DFT results

Within r2SCANh, ThNH in #216 is found to have an E$_{form}$ of -1.5 eV per atom.
Within r2SCAN+rVV10, Na$_3$Li$_3$Al$_2$F$_{12}$ garnet is found to have an E$_{form}$ of -3.5 eV per atom.
CsCl-type CsI in Pm-3m was studied in HSE06, where its E$_{form}$ equals -1.7 eV per atom. Measurements on it find a formation enthalpy of -337 kJ/mol (298 K).
CsInO$_2$ in #129 was studied in r2SCAN, where its E$_{form}$ equals -1.6 eV per atom.